crystal & symmetry & functional & remark & E_f [eV atom⁻¹] & measured \\
\hline
LuGd2Ru4Ge4 & Immm, #71 & PBE+U & - & -0.54 & - \\
Sn2SeCTe5 & P3m1 & rev-vdW-DF2 & - & 0.37 & - \\
TaNbW2O8 & Pm, #6 & WC & doubtful: it includes the strain energy of another functional's geometry & -2.32 & - \\
TlInS2-III & - & MACE-MPA-0 (machine-learned potential) & - & -0.53 & - \\
SnMoSe4 & P2/m, #10 & LDA & doubtful: it includes the strain energy of another functional's geometry & -0.32 & - \\
PtRhCu2 & R3m, #160 & SevenNet-l3i5 (machine-learned potential) & - & -0.02 & - \\
Cs2RbTaSe8 & I-42m, #121 & r²SCAN & - & -0.88 & - \\
Au2AgBi & P-6m2, #187 & PBEsol & - & 0.08 & - \\
BaSrGe2S6 & P-6m2, #187 & LDA & doubtful: it includes the strain energy of another functional's geometry & -1.04 & - \\
Sr3PbTi2O9 & P-3m1, #164 & PBE & doubtful: it includes the strain energy of another functional's geometry & -2.57 & - \\
BaPbTi2O6 & I4mm, #107 & MACE-MPA-0 (machine-learned potential) & doubtful: it relaxed to a cell whose proportions differ from the given one's by over 8% & -2.85 & - \\
TaMoN2Br2 & P-6m2, #187 & LDA & doubtful: it includes the strain energy of another functional's geometry & -0.35 & - \\
InBAs2 & R3m, #160 & PBEsol & - & 0.26 & - \\
InGa2AlO6 & Cm, #8 & PBE+D4 & doubtful: it includes the strain energy of another functional's geometry & -1.98 & - \\
CaPt3O6 & Cmmm, #65 & MACE-MPA-0 (machine-learned potential) & - & -1.22 & - \\
VNbC2 & P4/mmm, #123 & PBE & - & -0.49 & - \\
IrOTe & P3m1, #156 & MACE-MPA-0 (machine-learned potential) & - & -0.22 & - \\
Gd2Co2NiSi5 & C2/c, #15 & PBE+U & - & -0.75 & - \\
MoWCo6 & P-6m2 & PBEsol & - & -0.12 & - \\
PdPtGe2 & Pmc21, #26 & PBEsol & - & -0.52 & - \\
TiN & - & PBE & - & -1.81 & formation enthalpy -332.2 kJ/mol (rock-salt, 298 K) \\
InLiO & P4222, #93 & MACE-MPA-0 (machine-learned potential) & - & -1.05 & - \\
Zr3Co3Ge2Si & P-6 & RPBE & doubtful: it includes the strain energy of another functional's geometry & -0.65 & - \\
Sr4MoFe3O12 & P4/mmm & MS2 & doubtful: it includes the strain energy of another functional's geometry & -2.34 & - \\